DFT results

B3LYP-D4/C-PCM predicts that the second transition state in the aqueous oxidation of the Si-Si bond of Si(SiH3)(NH2)(OH)-SiH3 (a cluster model of silicon with nitrogen) by HO2⁻ (3 further explicit waters, etchant at 1 mol/L, multistep oxidation; at this point: Si-O forms, Si-Si breaks, O-O breaks and H transfer) has a Si-Si bond distance (bond to the leaving group) of 2.450 Å and a modulus of the imaginary frequency ω_i of 350 1/cm.

B3LYP-D4/C-PCM predicts that the third intermediate in the aqueous cleavage of the Si-Si bond of SiH2(SiH3)-SiH3 (a cluster model of silicon) by HF2⁻ (3 further explicit waters, etchant at 1 mol/L, associative path; at this point: with the bond broken and a new group on the center) has a Si-Si bond distance (bond to the leaving group) of 5.377 Å.

B3LYP-D4/C-PCM gives the first transition state in the aqueous oxidation of the Si-Si bond of SiF-Si at a corner of a ten-atom cage cut from silicon and capped with H, as on a (111) face (a cluster model of silicon) by HO2⁻ (3 further explicit waters, etchant at 1 mol/L, multistep oxidation; at this point: Si-O forms and H transfer) a Si-Si bond distance (bond to the leaving group) of 2.347 Å, a modulus of the imaginary frequency ω_i of 424 1/cm, a length of the partially formed Si-O bond of 2.306 Å and a forming bond–leaving group bond angle of 86 degrees.

B3LYP-D4/C-PCM predicts that the second intermediate in the aqueous cleavage of the Si-Si bond of SiH2(OH)-SiH2CH3 (a cluster model of carbon-doped silicon) by F⁻ (3 further explicit waters, etchant at 1 mol/L, associative path; at this point: with the bond broken and a new group on the center) has a Si-Si bond distance (bond to the leaving group) of 4.353 Å, a new-bond length d(Si–F) of 1.631 Å and a ∠(new bond, bond to LG) of 109 degrees.

B3LYP-D4/C-PCM gives the first transition state in the aqueous oxidation of the Si-Si bond of SiH(OSiH3)(SiH3)-SiH3 (a cluster model of silicon's native oxide) by HO2⁻ (3 further explicit waters, etchant at 1 mol/L, multistep oxidation; at this point: Si-O forms) a Si-Si bond distance (bond to the leaving group) of 2.341 Å, a modulus of the imaginary frequency ω_i of 36 1/cm, a length of the partially formed Si-O bond of 2.584 Å and a forming bond–leaving group bond angle of 76 degrees.

B3LYP-D4/C-PCM predicts that the first transition state in the aqueous cleavage of the Si-Si bond of SiH2(OH)-SiH2BH3⁻ (a cluster model of boron-doped silicon) by F⁻ (3 further explicit waters, etchant at 1 mol/L, associative path; at this point: Si-F forms) (remark: continuum solvation is poor at so high a charge) has a Si-Si bond distance (bond to the leaving group) of 2.347 Å, a modulus of the imaginary frequency ω_i of 104 1/cm, a length of the partially formed Si-F bond of 2.295 Å and a forming bond–leaving group bond angle of 85 degrees.

B3LYP-D4/C-PCM gives the first transition state in the aqueous cleavage of the Si-Si bond of SiH2(OH)-SiH3 (a cluster model of silicon) by F⁻ (3 further explicit waters, etchant at 1 mol/L, associative path; at this point: Si-F forms) a Si-Si bond distance (bond to the leaving group) of 2.343 Å, a modulus of the imaginary frequency ω_i of 119 1/cm, a length of the partially formed Si-F bond of 2.256 Å and a forming bond–leaving group bond angle of 77 degrees.

B3LYP-D4/C-PCM gives the second transition state in the aqueous cleavage of the Si-Si bond of SiF-Si under the dimer of a nine-atom cage cut from Si(100) and capped with H (a cluster model of silicon) by OH⁻ (3 further explicit waters, etchant at 1 mol/L, associative path; at this point: Si-Si breaks) a Si-Si bond distance (bond to the leaving group) of 3.440 Å and a modulus of the imaginary frequency ω_i of 79 1/cm.

B3LYP-D4/C-PCM predicts that the transition state in the aqueous cleavage of the Si-Si bond of SiH3-SiH3 (a cluster model of silicon) by acid hydrolysis with H3O⁺ (3 further explicit waters, etchant at 1 mol/L, direct path with no adduct; at this point: Si-O forms, Si-Si breaks and 2 H transfers) has a Si-Si bond distance (bond to the leaving group) of 2.916 Å, a modulus of the imaginary frequency ω_i of 889 1/cm, a length of the partially formed Si-O bond of 1.836 Å and a forming bond–leaving group bond angle of 170 degrees.

B3LYP-D4/C-PCM predicts that the first transition state in the aqueous cleavage of the Si-Si bond of Si(OH)3-SiH2OH (a cluster model of silicon) by HF2⁻ (3 further explicit waters, etchant at 1 mol/L, associative path; at this point: Si-F forms and H transfer) has a Si-Si bond distance (bond to the leaving group) of 2.330 Å, a modulus of the imaginary frequency ω_i of 116 1/cm, a length of the partially formed Si-F bond of 2.206 Å and a forming bond–leaving group bond angle of 73 degrees.

B3LYP-D4/C-PCM gives the first transition state in the aqueous oxidation of the Si-Si bond of Si(OSiH3)(SiH3)(OH)-SiH3 (a cluster model of silicon with oxygen) by H2O2 (3 further explicit waters, etchant at 1 mol/L, multistep oxidation; at this point: Si-O forms and 3 H transfers) a Si-Si bond distance (bond to the leaving group) of 2.367 Å, a modulus of the imaginary frequency ω_i of 623 1/cm, a length of the partially formed Si-O bond of 1.891 Å and a forming bond–leaving group bond angle of 85 degrees.

B3LYP-D4/C-PCM gives the first transition state in the aqueous cleavage of the Si-Si bond of Si(SiH3)3-SiH3 (a cluster model of silicon) by OH⁻ (3 further explicit waters, etchant at 1 mol/L, direct path with no adduct; at this point: Si-O forms, Si-Si breaks and H transfer) a Si-Si bond distance (bond to the leaving group) of 2.406 Å, a modulus of the imaginary frequency ω_i of 120 1/cm, a length of the partially formed Si-O bond of 2.308 Å and a forming bond–leaving group bond angle of 179 degrees.